DFT results

Crystal; Case; Method; Remark; ⁶⁷Zn NMR quadrupolar coupling parameter C_Q [MHz]
reduced-density amorphous InGaZnO4 (ρ = 5.24 g cm⁻³); "Zn atom (bonded to 4 O; 2.98 Å from the defect) at an O vacancy (charge 0; the missing O was bonded to 1 In, 1 Ga and 1 Zn; nearest metals Ga at 1.4 Å, Zn at 1.8 Å, In at 2.2 Å, Zn at 3.0 Å and In at 3.5 Å)"; HSE06 on r²SCAN geometries; "such values missed their lab check; a learned potential made the glass"; 25.8